At the HSE06 level, Ba3Sn4P6 [P21/m] shows a theoretical least direct gap of 1.27 eV, a theoretical band gap with spin-orbit coupling of 1.27 eV and a theoretical least direct gap with spin-orbit coupling of 1.27 eV. At the r2SCAN+rVV10 level, Cs2Sn2O3 [Pnma] shows a bulk over shear modulus of 1.61, a longitudinal sound speed of 2.51 km/s, a transverse sound speed of 1.46 km/s, a mean sound speed of 1.62 km/s, a Debye temperature of 163 K and a minimum lattice thermal conductivity of 0.34 W/(m K). According to r2SCAN, Mg2Zn3Ga [Cm] has an energy of formation of -0.12 eV per atom. At the r2SCAN level, TaPt2Cu [Pmmn] shows an electrons per atom (filled shells, Ta 5d) of 4.0, a band centre from the Fermi level (filled shells, Ta 5d) of -3.72 eV, an electrons per atom (filled shells, Pt 5d) of 8.9, a band centre from the Fermi level (filled shells, Pt 5d) of -4.34 eV, an electrons per atom (filled shells, Cu 3d) of 9.7 and a band centre from the Fermi level (filled shells, Cu 3d) of -3.33 eV. According to r2SCAN, Ca3ZnIn [Cmcm] has an energy of formation of -0.34 eV per atom. At the r2SCAN+rVV10 level, Sr2CaN [Immm] shows an elastic constant (C11) of 64.0 GPa, an elastic constant (C12) of 16.3 GPa, an elastic constant (C13) of 5.1 GPa, an elastic constant (C22) of 69.7 GPa, an elastic constant (C23) of 15.8 GPa and an elastic constant (C33) of 33.9 GPa. At the r2SCAN level, Ba8RhAg2Au [P2/m] shows a resistivity times mean free path along worst axis of 61.5 ×10⁻¹⁶ Ω m². According to r2SCAN, Pd12GeBi3 [P4/mmm] has a colour CIELAB (L*) of 85, a colour CIELAB (a*) of 0.00, a colour CIELAB (b*) of 1 and a colour CIELAB (C*) of 2. At the r2SCAN level, Ta3Ru2 [P4/mmm] shows a states at the Fermi level per eV per atom of its element (Ta 5d) of 0.74 and a states at the Fermi level per eV per atom of its element (Ru 4d) of 0.71. According to r2SCAN, YbMnRhGe2 [I-4m2] has a sizes of spin moments (with spin-orbit coupling, Yb) of 0.09 μB and a sizes of spin moments (with spin-orbit coupling, Mn) of 3.49 μB. According to r2SCAN, Mg3Ag3Zn2 [Immm] has an interband ε2 (0.5 eV) of 56, an interband ε2 (0.75 eV) of 21, an interband ε2 (1 eV) of 21, an interband ε2 (1.25 eV) of 17, an interband ε2 (1.5 eV) of 22 and an interband ε2 (2 eV) of 19. At the r2SCAN level, Ca2NiCu3Ga4 [P-4m2] shows an interband ε2 (3 eV) of 5.2 and an interband ε2 (5 eV) of 6.1.